DFT results

Crystal & Symmetry & Case & Method & Result \\
\hline
BaPdSiGe2 & I4mm, #107 & +2.25% (001) biaxial strain, out-of-plane dimension fixed & DFT-LDA & DOS within ~0.2 eV of E$_{F}$ 0.403 states/eV per atom \\
Cu2NiSn & R3m & at 5 GPa & GGA-PBEsol & DOS within ~0.2 eV of E$_{F}$ 0.401 states/eV per atom \\
tetragonal ordered FeGa$_{0.2}$Al$_{0.8}$ & P4/mmm & - & OFR2 & DOS within ~0.2 eV of E$_{F}$ 1.062 states/eV per atom; spin polarization around the Fermi energy -75.25 %; max. atomic spin moment m$_{s}$ 0.859 μB \\
rhombohedral FeCl$_{2}$F$_{6}$ & R$\bar{3}$ & at 3 GPa & r2SCAN+D3(BJ) & DOS within ~0.2 eV of E$_{F}$ 0.573 states/eV per atom; spin polarization around the Fermi energy 99.99 %; max. atomic spin moment m$_{s}$ 2.460 μB \\
orthorhombic Co$_{2}$PtCu intermetallic & Pmmm & - & GGA-PBEsol & DOS within ~0.2 eV of E$_{F}$ 1.096 states/eV per atom; ⟨v$_{F}$⟩ 2.628 10⁵ m/s; spin polarization around the Fermi energy -70.22 %; G$_{H}$ 101.2 GPa; E$_{VRH}$ 263.7 GPa; max. atomic spin moment m$_{s}$ 1.698 μB \\
tetragonal tantalum molybdenum boride (TaMo$_{2}$B$_{2}$) & P4/mbm & under biaxial strain of +0.8% in the (001) plane & r2SCAN meta-GGA & DOS within ~0.2 eV of E$_{F}$ 0.471 states/eV per atom; total energy per atom referenced to zero strain 2.950 meV atom⁻¹; mean in-plane stress (negative in compression) 4.864 GPa \\
Ni7Cu2 & P-31m & at 12 GPa & LDA (VWN) & DOS within ~0.2 eV of E$_{F}$ 1.487 states/eV per atom; spin polarization around the Fermi energy -68.62 %; max. atomic spin moment m$_{s}$ 0.506 μB \\
tetragonal TaCuGa$_{2}$ intermetallic & P4/mmm & - & HSE12 & DOS within ~0.2 eV of E$_{F}$ 0.142 states/eV per atom \\